Computed values

Crystal; Symmetry; System; Method; Remark; Formation enthalpy [eV atom⁻¹]
Ag2CdBr2I2; P1; -; r²SCAN; -; -0.70
ScAgSn2Se4; P1; -; GGA-PBEsol; -; -0.71
CdHg3S2Te2; R3m; -; r²SCAN; -; -0.24
ZnMnGe; P4/nmm; -; PET-OMat-S (machine-learned potential); not the ground state; -0.10
HfTi3Sn2; P-3m1; P-3m1 ordering, 43% unlike pairs; PET-MAD-S 1.6 (machine-learned potential); -; -0.32
FeZnTi2O6; R3; -; GGA-PBEsol; -; -2.33
PbGa2; I4/mmm; -; GGA-PBEsol; -; 0.07
Au2CdZn; P4/mmm; Cmmm starting structure; GGA-PBEsol; -; -0.18